Simulation summary

Bis(ethylcyclopentadienyl)ruthenium adsorbed on a-HfO2 slab with 6.7 surface OH per nm² (1.19 nm² cell) was studied in r2SCAN+rVV10 (remark: not checked against measurements; crowded by its periodic images; one patch of a glass that a learned potential made), where its adsorption energy for molecular (undissociated) adsorption, negative if favorable equals -1.40 eV.
Within rev-vdW-DF2//r2SCAN+rVV10, MoF6 adsorbed on bare ruthenium(0001) (1.01 nm² cell) (remark: this method missed its lab check on desorption) is found to have an adsorption energy for molecular (undissociated) adsorption, negative if favorable of -1.50 eV.
Tetrakis(dimethylamido)hafnium adsorbed on a full inhibitor layer of hexanethiol (bound by HexSH → C6H13S* + ½ H2; 6.1 per nm²), less one molecule per cell, on bare W(110) (1.48 nm² cell) was studied in optB88-vdW//r2SCAN+rVV10 (remark: not checked against measurements; the reference layer relaxed to a lower form), where its adsorption energy for molecular (undissociated) adsorption, negative if favorable equals -1.03 eV.
Tricarbonyl(trimethylenemethane)ruthenium adsorbed on a full inhibitor layer of (dimethylamino)trimethylsilane (bound by SiMe3(NMe2) + H* → SiC3H9* + C2H7N; 2.0 per nm²) on β-Si3N4(0001) surface with OH and NH densities of 6.0 and 6.0 nm⁻², respectively (1.50 nm² cell) was studied in optB88-vdW//r2SCAN+rVV10 (remark: not checked against measurements; the slab has a lower form), where its adsorption energy for molecular (undissociated) adsorption, negative if favorable equals -0.56 eV.
Mo(CO)6 adsorbed on a full inhibitor layer of hexanethiol (bound by HexSH + OH* → C6H13S* + H2O; 4.5 per nm²) on amorphous Al2O3 with 7.2 OH per nm² (1.11 nm² cell) was studied in r2SCAN+rVV10 (remark: not checked against measurements; one patch of a glass that a learned potential made; the slab has a lower form), where its adsorption energy for molecular (undissociated) adsorption, negative if favorable equals -0.45 eV.
Tricarbonyl(trimethylenemethane)ruthenium adsorbed on a full inhibitor layer of aniline (bound by aniline → C6H6N* + H*; 1.4 per nm²) on dehydrated amorphous SiO2 with 1.4 free OH groups per nm² and strained, exposed Si atoms (1.45 nm² cell) was studied in rev-vdW-DF2//r2SCAN+rVV10 (remark: not checked against measurements; one patch of a glass that a learned potential made; the slab has a lower form), where its adsorption energy for molecular (undissociated) adsorption, negative if favorable equals -0.61 eV.
Within optB88-vdW//r2SCAN+rVV10, bis(cyclopentadienyl)ruthenium adsorbed on a full inhibitor layer of butanal (bound by butanal → C4H7O* + ½ H2; 5.6 per nm²) on bare TiN(100) slab (1.78 nm² cell) (remark: not checked against measurements) is found to have an adsorption energy for molecular (undissociated) adsorption, negative if favorable of -0.78 eV.
(cyclopentadienyl)tris(dimethylamido)hafnium adsorbed on a full inhibitor layer of hexanethiol (bound by HexSH → C6H13S* + ½ H2; 6.1 per nm²) on bare Cu(111) (1.48 nm² cell) was studied in r2SCAN+rVV10 (remark: not checked against measurements), where its adsorption energy for molecular (undissociated) adsorption, negative if favorable equals -0.51 eV.
Bis(tert-butylimido)bis(dimethylamido)molybdenum adsorbed on a full inhibitor layer of 3-hexyne (bound by hexyne → C6H9* + ½ H2; 3.3 per nm²) on bare Mo(110) (1.54 nm² cell) was studied in r2SCAN+rVV10 (remark: not checked against measurements), where its adsorption energy for molecular (undissociated) adsorption, negative if favorable equals -0.80 eV.